Calculated properties

amorphous 1:1:4 indium-gallium-zinc oxide, Zn atom (neighbours O at 1.94, 1.95 and 1.95 Å; nearest metal Zn at 2.74 Å; 2.08 Å from the defect) at an O vacancy (charge +1; the missing O was bonded to 4 Zn; nearest metals Zn at 2.0 Å, Zn at 2.1 Å, Zn at 2.2 Å, Zn at 3.2 Å and Zn at 3.3 Å)
functional: r2SCAN
remark: not checked against measurements; a learned potential made the glass; the isotropic part lacks core polarization; this form is never the stable one in HSE06
⁶⁷Zn Fermi contact coupling constant: 165 MHz
smallest-magnitude principal value of the ⁶⁷Zn hyperfine tensor: 155 MHz
intermediate-magnitude ⁶⁷Zn A-tensor principal component: 157 MHz
principal ⁶⁷Zn hyperfine coupling constant of largest magnitude: 182 MHz

Ir(111) surface with a 1/4 ML (2×2) oxygen overlayer in fcc hollow sites, O atom (bonded to O, and to 2 Ir of the surface) of intact adsorbed O2, coverage 0.98 per nm²
functional: PBEsol ΔSCF on r2SCAN+rVV10 geometries
EB(O 1s) (EF = 0, calibrated to one experimental line): 531.58 eV

nitrogen-doped polar orthorhombic Hf0.5Zr0.5O2 (space group Pca2_1), N on 3.12% of anion sites, compensating V_O on 1.56% of O sites, stress-free, one quasi-random Hf16Zr16O61N2 cell
functional: r2SCAN+rVV10
⟨ε^S⟩, static relative permittivity: 22.7
εaa(0) at fixed strain, a being the long axis: 20.1
low-frequency dielectric constant along [010], clamped cell: 23.9
ε33^S (static, polar axis c): 24.1

amorphous oxide of In and Ga in the atomic ratio 3:1, O atom (neighbours Ga at 1.81 Å (which has 4 O), Ga at 1.99 Å (5 O), In at 2.10 Å (6 O)), defect-free, quenched sample 2, 1 eV broadening, energy scale calibrated to ZnO's measured peak
functional: LAK with a full core hole on r2SCAN geometries
remark: such values missed their lab check; a learned potential made the glass
X-ray absorption onset E_onset at the O K edge (0.25 Mb criterion): 532.09 eV
center of gravity of the O K-edge absorption from 528 to 548 eV: 538.49 eV
O K-edge XAS peak position (1st of 3 peaks): 534.8 eV
energy of the 2nd of 3 maxima in the oxygen K-edge X-ray absorption spectrum: 538.0 eV
photon energy at the 3rd of 3 O K-edge absorption maxima: 540.0 eV

ZnInGaO4 in R3m, N on O's site, on the 3a site with 3 Ga neighbours at a mean 1.91 Å, with the pure elements as reservoirs
functional: r2SCAN with HSE06 band edges
remark: not checked against measurements
defect formation energy at mid-gap: 4.21 eV
energetically most favorable charge state, Fermi level halfway between VBM and CBM: 0.00 e

alpha-quartz SiO2 in P3221, Ga on Si's site, in its lowest form at each charge
functional: HSE06
remark: the supercell may bias an open shell's anisotropy; not checked against measurements
(+1/0) charge transition level above the VBM at -1.5% hydrostatic volume change: 0.177 eV
(+1/0) charge transition level above the VBM at +1.5% hydrostatic volume change: 0.163 eV
Fermi level above EV at which the stable charge state changes between +1 and 0, with -2% biaxial strain in the (001) plane: 0.187 eV
Fermi level above EV at which the stable charge state changes between +1 and 0, with +2% biaxial strain in the (001) plane: 0.169 eV
(+1/0) charge transition level above the VBM at -1% strain under uniaxial stress along [100], most favorable defect orientation: 0.169 eV
(+1/0) charge transition level above the VBM at +1% strain under uniaxial stress along [100], most favorable defect orientation: 0.161 eV

SiBr2I2_ads → SiBr2I_ads + I_ads on silicon-terminated NbSi2(10-12)
functional: optB88-vdW//rev-vdW-DF2
remark: not checked against measurements
reaction energy relative to isolated adsorbed species, without coadsorbate interactions: -1.58 eV

bare (110)-oriented molybdenum surface, C atom (in C2H6In; bonded to 3 H and In) of the adsorbed product of the step InMe3 → InMe2* + Me*, coverage 0.89 per nm²
functional: r2SCAN+rVV10
remark: the product may have lower forms
C–H bond length: 1.09 Å
C–In bond length: 2.16 Å
Δz above the uppermost heavy atom of the adsorbate-free surface: 4.4 Å

hydroxylated (0001) slab of wurtzite ZnO (bridging OH: 5.6 nm⁻²), C atom (in C6H6N; bonded to N and 2 C) of the adsorbed product of the step OH* + aniline → NHPh* + H2O, coverage 0.92 per nm²
functional: r2SCAN on r2SCAN+rVV10 geometries
remark: the slab has an unscreened polarization field; the product may have lower forms
Bader atomic charge q(C) in the electronic ground state: 0.50 e
Bader atomic charge q(C) in the core-hole final state, hole charge counted: -0.79 e
gain in QTAIM electron population of the adsorbate due to the core hole (exaggerates the charge transfer): 0.17

neutral B atom interacting with a neutral O atom in vacuum, lowest electronic state found, classical scattering by the repulsive part of the potential, by centre-of-mass energy
functional: scalar-relativistic PBE0
remark: not checked against measurements
MTCS at 100 eV: 1.13 Å²
MTCS at 300 eV: 0.561 Å²
MTCS at 1000 eV: 0.195 Å²
MTCS at 3000 eV: 0.0628 Å²

diamond-cubic Ge in Fd-3m, no. 227, substitutional P dopant, charge +1, no free-carrier scattering, 1e20 defects/cm³
functional: PBEsol (partly with r2SCAN force constants) + T-matrix and Boltzmann transport
remark: the same calculation in r2SCAN missed its lab check on dopants that give free carriers; the host's gap nearly or wholly closes in this functional
mean inverse phonon lifetime at 0.5 THz from defect-induced force-constant changes alone: 0.0011 ns⁻¹
mean inverse phonon lifetime at 1 THz from defect-induced force-constant changes alone: 0.024 ns⁻¹
mean inverse phonon lifetime at 1.5 THz from defect-induced force-constant changes alone: 0.32 ns⁻¹
mean inverse phonon lifetime at 2 THz from defect-induced force-constant changes alone: 6.5 ns⁻¹
mean inverse phonon lifetime at 3 THz from defect-induced force-constant changes alone: 14 ns⁻¹
mean inverse phonon lifetime at 4 THz from defect-induced force-constant changes alone: 1.6 ns⁻¹

amorphous Al2O3 with 7.2 OH/nm², reaction [C4H9O3P]H* + MoOCl4 → [C4H9O3P]MoOCl3* + HCl at a full inhibitor layer of butylphosphonic acid (bound by BuPO3H2 + OH* → PC4H10O3* + H2O; 5.4 per nm²), less one molecule per cell,, 1.11 nm² cell
functional: r2SCAN+rVV10
remark: one patch of a glass that a learned potential made; the reference layer relaxed to a lower form; the slab has a lower form
interatomic distance between the reacting hydrogen and chlorine atoms at the transition state: 1.50 Å
interatomic distance between the reacting molybdenum and oxygen atoms at the transition state: 2.01 Å
interatomic distance between the reacting oxygen and hydrogen atoms at the transition state: 1.28 Å
interatomic distance between the reacting molybdenum and chlorine atoms at the transition state: 2.81 Å